Calculated properties

formula	space group	theory	result
TlMnSbCl6	P312	r2SCAN+U+rVV10	Mn–Cl nearest-neighbor distance 2.55 Å; Sb–Cl nearest-neighbor distance 2.66 Å; Tl–Cl nearest-neighbor distance 3.15 Å
V$_3$Rh$_3$Pd$_2$	Immm, No. 71	r²SCAN	V–Rh nearest-neighbor distance 2.63 Å; first-neighbor distance r(Pd–Pd) 2.67 Å
C18H13NO2	P-1	r2SCAN+rVV10	C–H nearest-neighbor distance 1.08 Å; C–O nearest-neighbor distance 1.21 Å; C–N nearest-neighbor distance 1.37 Å; first-neighbor distance r(C–C) 1.38 Å
YAu$_2$Sb	R3m, No. 160	r²SCAN	first-neighbor distance r(Au–Au) 2.80 Å; Au–Sb nearest-neighbor distance 2.84 Å; Y–Au nearest-neighbor distance 2.93 Å
Sc$_4$BiSbSe$_2$	P2/m, No. 10	r²SCAN	Sc–Se nearest-neighbor distance 2.76 Å; Sc–Sb nearest-neighbor distance 2.90 Å; Sc–Bi nearest-neighbor distance 2.94 Å
YSc$_2$Te$_4$	Cmcm, No. 63	r2SCAN+rVV10	Sc–Te nearest-neighbor distance 2.87 Å; Y–Te nearest-neighbor distance 3.07 Å
Ti$_2$CrGe$_6$	C222, No. 21	r²SCAN	Cr–Ge nearest-neighbor distance 2.63 Å; first-neighbor distance r(Ge–Ge) 2.64 Å; Ti–Ge nearest-neighbor distance 2.64 Å
Ba2CaMg	Imm2	r²SCAN	Ca–Mg nearest-neighbor distance 3.39 Å; Ba–Mg nearest-neighbor distance 3.75 Å
Na$_2$Al$_2$SnS$_6$	C2/m, No. 12	r²SCAN	Al–S nearest-neighbor distance 2.42 Å; Sn–S nearest-neighbor distance 2.53 Å; Na–S nearest-neighbor distance 2.85 Å
AuRhF$_6$	C2/m, No. 12	r2SCAN+rVV10	Rh–F nearest-neighbor distance 1.92 Å; Au–F nearest-neighbor distance 1.97 Å
LaAl$_2$	P6$_3$/mmc, No. 194	r²SCAN	first-neighbor distance r(Al–Al) 2.81 Å; La–Al nearest-neighbor distance 3.34 Å
SrCa2Ga2Al2	R-3m	r²SCAN	Ga–Al nearest-neighbor distance 2.61 Å; Ca–Ga nearest-neighbor distance 3.03 Å; Sr–Al nearest-neighbor distance 3.48 Å
RbK3Zn4Br12	R32	r2SCAN+rVV10	Zn–Br nearest-neighbor distance 2.31 Å; K–Br nearest-neighbor distance 3.19 Å; Rb–Br nearest-neighbor distance 3.54 Å
Nb$_2$AuAl$_3$	P6$_3$/mmc, No. 194	r²SCAN	first-neighbor distance r(Al–Al) 2.52 Å; Au–Al nearest-neighbor distance 2.56 Å; first-neighbor distance r(Nb–Nb) 2.88 Å
Sr$_2$Ag$_2$AsP	P$\bar{6}$m2, No. 187	r²SCAN	Ag–As nearest-neighbor distance 2.58 Å; Ag–P nearest-neighbor distance 2.58 Å; Sr–Ag nearest-neighbor distance 3.30 Å
Cs$_2$HgF$_6$	P6$_3$mc, No. 186	r²SCAN	Hg–F nearest-neighbor distance 2.08 Å; Cs–F nearest-neighbor distance 3.11 Å
Hg$_3$ZrSe$_2$Br$_6$	P2$_1$/c, No. 14	r2SCAN+rVV10	Hg–Se nearest-neighbor distance 2.52 Å; Zr–Br nearest-neighbor distance 2.62 Å
BaFeSi$_3$	I4mm, No. 107	r²SCAN	Fe–Si nearest-neighbor distance 2.41 Å; first-neighbor distance r(Si–Si) 2.60 Å; Ba–Si nearest-neighbor distance 3.26 Å
ScAsTe	P4/nmm, No. 129	r²SCAN	first-neighbor distance r(As–As) 2.77 Å; Sc–As nearest-neighbor distance 2.92 Å; Sc–Te nearest-neighbor distance 2.96 Å
LaAlMoO$_6$	P312, No. 149	r²SCAN	Al–O nearest-neighbor distance 1.90 Å; Mo–O nearest-neighbor distance 1.91 Å; La–O nearest-neighbor distance 2.45 Å
Rb$_3$Tl$_2$I$_5$	C2/m, No. 12	r2SCAN+rVV10	Tl–I nearest-neighbor distance 3.51 Å; Rb–I nearest-neighbor distance 3.58 Å
YAgAu$_4$Al$_2$	R$\bar{3}$m, No. 166	r²SCAN	Au–Al nearest-neighbor distance 2.65 Å; Ag–Au nearest-neighbor distance 2.82 Å; Y–Au nearest-neighbor distance 3.03 Å
Hf$_2$Ni$_2$Zn	P4/mbm, No. 127	r²SCAN	first-neighbor distance r(Ni–Ni) 2.48 Å; Hf–Ni nearest-neighbor distance 2.56 Å; Ni–Zn nearest-neighbor distance 2.73 Å
KThO(AsO4)	C2/c	r²SCAN	As–O nearest-neighbor distance 1.69 Å; Th–O nearest-neighbor distance 2.17 Å; K–O nearest-neighbor distance 2.58 Å